formula & symmetry & functional & remark & result \\
\hline
MnFe2Pt & I4/mmm & DFT (r2SCAN) & - & σ_abs/V for a small spherical nanoparticle in water at λ = 400–700 nm 11 μm²/μm³; σ_abs/V for a small spherical nanoparticle in water at λ = 700–1350 nm 3.9 μm²/μm³ \\
NbBi2CaO8 & Cmmm & DFT (r2SCAN) & - & DOS(EF) 0.15 per eV per atom \\
InAu12Ag3 & P-6m2 & DFT (r2SCAN) & - & plasma energy ħω_p 6.72 eV; RMS Fermi velocity 10.3 ×10⁵ m/s; bulk resistivity × electron mean free path 11.8 ×10⁻¹⁶ Ω m²; lowest Drude plasma frequency 6.72 eV; Drude plasma energy (maximum over directions) 6.73 eV; product of bulk resistivity and mean free path (ρ0λ) along the optimal axis 11.5 ×10⁻¹⁶ Ω m² \\
C6H18I6N2Pb & P21/c & r²SCAN+rVV10 & - & computed direct gap Eg,dir with spin-orbit coupling included 1.73 eV \\
Cu3In2(PO4)4 & P21/c & DFT (r2SCAN) & - & ΔE to next VB (same spin) 0.01 eV \\
Fe2CoAl & Pmmm & DFT (r2SCAN) & - & elastic tensor component C44 19.3 GPa; elastic tensor component C55 131 GPa; elastic tensor component C66 158 GPa \\
AuCa2Te & Cmcm & r²SCAN+rVV10 & - & number of electrons in occupied 5d states per Au atom 9.8; centroid of the occupied Au 5d PDOS (EF = 0) -4.77 eV; number of electrons in occupied 5s states per Te atom 1.8; centroid of the occupied Te 5s PDOS (EF = 0) -11.69 eV; number of electrons in occupied 5p states per Te atom 5.4; centroid of the occupied Te 5p PDOS (EF = 0) -3.26 eV \\
CeTcMnSi2 & I-4m2 & DFT (r2SCAN) & - & formation energy per atom -0.67 eV atom⁻¹ \\
Ag2S3 & Fdd2 & r²SCAN+rVV10 & - & a-axis electron effective mass 0.38 mₑ; electron m* (∥ b) 0.59 mₑ; me* along c 2.0 mₑ \\
InIr2RhB & P4/mmm & DFT (r2SCAN) & - & imaginary part of the interband dielectric function at 0.5 eV 17; imaginary part of the interband dielectric function at 0.75 eV 14; imaginary part of the interband dielectric function at 1 eV 23; imaginary part of the interband dielectric function at 1.25 eV 22; imaginary part of the interband dielectric function at 1.5 eV 21; imaginary part of the interband dielectric function at 2 eV 30 \\
CaMg3Ga2 & C2/m & DFT (r2SCAN) & - & Ga–Ga nearest-neighbor distance 2.41 angstrom; shortest Mg–Ga bond length 2.69 angstrom; shortest Ca–Ga bond length 3.28 angstrom \\
Al4Pt3NiY2 & P-4m2 & DFT (r2SCAN) & elastically unstable & crystal density 8.66 g cm⁻³ \\
CsK2Pb2Br7 & Imm2 & r²SCAN+rVV10 & - & shortest Pb–Br bond length 2.89 angstrom; shortest K–Br bond length 3.07 angstrom; shortest Cs–Br bond length 4.02 angstrom \\
AgBa2Sb & Fm-3m & r²SCAN+rVV10 & - & electron DOS mass mde 0.99 mₑ; effective density of states in the conduction band at 300 K 2.5e+19 per cm³; energy difference between the first and second conduction bands 0.47 eV; hole eff. mass 0.24 mₑ; DOS effective mass m*_DOS (holes) 1.1 mₑ; effective density of states in the valence band at 300 K 3e+19 per cm³ \\
IrRuHfSc & F-43m & DFT (r2SCAN) & - & reflectance at a wavelength of 450 nm 40 %; reflectance at a wavelength of 550 nm 46 %; reflectance at a wavelength of 633 nm 53 %; reflectance at a wavelength of 650 nm 55 % \\
ScAgS2 & R3m & DFT (r2SCAN) & - & Eg (r2SCAN, no SOC) 1.54 eV \\